formula, symmetry, case, functional, remark, result, experiment
Sn3Pd12Fe (112) surface, P4/mmm, -, r2SCAN, -, surface energy σ 1.48 J/m², -
Co3MnGe2, P-3m1, "double counting: fixed, bands: r2scan, kelvin: 600", r²SCAN+DMFT at 600 K with a fixed double counting, -, "smaller of the magnetic-ion shares of the valence and conduction band edge states in DMFT, taken as 0 when no gap exists or a wide band sets it 0.00 %", -
chalcopyrite magnesium germanium arsenide, -, -, r2SCAN, the crystal is unstable, reaction energy ΔE_rxn for loss of As(s) -0.02 eV per As atom, -
KY5S8, C2/m, -, HSE06, -, magnetic moment 0.00 μB per atom, -
Ru7Mo, P-6m2, -, r2SCAN, -, G 195.8 GPa; modulus of elasticity 490 GPa, -
Be3ZnTe4, P-43m, -, G0W0 from r²SCAN (with r²SCAN's spin-orbit coupling added), -, calculated spin-orbit-corrected G0W0 minimum direct gap 2.87 eV; calculated G0W0+SOC direct–fundamental gap difference 0.00 eV, -
Na3Ag3Sb2, R-3m, -, r²SCAN+rVV10, -, G 15 GPa; modulus of elasticity 39 GPa, -
Fe9O10, P-1, -, r²SCAN+U, -, magnetic moment 0.00 μB per atom, -
Al2Si2O7, C2/c, -, r²SCAN+rVV10, without LO-TO splitting, highest Γ-point phonon frequency 1135 cm-1, -
Mn2Fe5Al, P4/mmm, -, r2SCAN, -, compression modulus 153 GPa, -
Mn2GeI6, P-31m, -, r²SCAN+U+rVV10, -, compression modulus 19 GPa, -
Hg2AgBSe4, I-4, -, r²SCAN+rVV10, -, calculated Eg^dir 0.10 eV, -
Ti3C2S, P63/mmc, -, the RPA on formation and cohesion (on r²SCAN's orbitals), -, cohesive energy in the random-phase approximation 6.34 eV per atom, -
strontium hexaferrite (SrFe12O19), -, -, r²SCANh, -, calculated Eg^dir 2.55 eV; crystallographic density Dx 5.16 g/cm³; energy above the lowest-energy combination of other phases 1 meV atom⁻¹, "smallest direct gap 1.7 eV, density 5.11 g/cm³ (magnetoplumbite (M-type), 298 K, theoretical density from cell dimensions)"
cesium tellurate, Pnma, -, r2SCAN, -, heat of formation -1.53 eV per atom, -
H3PO4, R3, -, r²SCAN+rVV10, -, G 9 GPa; modulus of elasticity 24 GPa, -